aqueous-phase [Ba(C6H4O2)(OH)(H2O)6]−, distorted capped square antiprismatic, singlet, ligand bound by 2 phenolic O; ligand, in any protonation state: catecholate by ωB97M-V/SMD//B3LYP-D4 with no outer waters => highest Wiberg bond order from Ba to the ligand's phenolic O 0.05, Wiberg bond order of the Ba–hydroxide bond 0.05, largest Ba–water Wiberg bond order 0.04